Computed values

Within LAK on r2SCAN geometries, an O atom (neighbours Ga at 1.87 Å (which has 3 O), In at 2.12 Å (4 O), In at 2.16 Å (4 O); 1.98 Å from the defect) at an O vacancy (charge +1; the missing O was bonded to 1 In, 1 Ga and 1 Zn; nearest metals Ga at 1.5 Å, Zn at 2.0 Å, In at 2.4 Å, Zn at 3.0 Å and In at 3.6 Å) in low-density a-InGaZnO4 model with ρ = 5.24 g·cm⁻³ (remark: not checked against measurements; a learned potential made the glass; this form is never the stable one in HSE06) is found to have an isotropic ¹⁷O hyperfine coupling of -56.4 MHz, a principal ¹⁷O hyperfine value (smallest in size) of -44.5 MHz, a principal ¹⁷O hyperfine value (middle in size) of -44.7 MHz and a principal ¹⁷O hyperfine value (largest in size) of -80.0 MHz.